NiSi2 (Fm-3m), Cl at a vacancy of Si near Si on Ni's site
functional: RPBE
remark: not checked against measurements; the real crystal may never be dilute in its defects
formation energy relative to that of off-center Cl on Ni's site: -0.66 eV